DFT results

transition-state theory on rev-vdW-DF2//r2SCAN+rVV10 predicts that the reaction MoCl5 → MoCl4* + Cl* at a full inhibitor layer of aniline (bound by aniline + OH* → C6H6N* + H2O; 4.6 per nm²) on hydroxylated m-HfO2(-111) (2.3 terminal OH/nm², 2.3 bridging OH/nm²) (1.31 nm² supercell, gas pressure 10 Pa) (remark: not checked against measurements; from a constrained structure, not a true saddle; the final products' energy is unknown; with estimated vibrations) has a log₁₀ of the net reaction rate per surface site (s⁻¹) at 250 °C, side reactions ignored of -56.2, a log₁₀ of the net reaction rate per surface site (s⁻¹) at 400 °C, side reactions ignored of -43.8 and a log₁₀ of the net reaction rate per surface site (s⁻¹) at 550 °C, side reactions ignored of -36.0.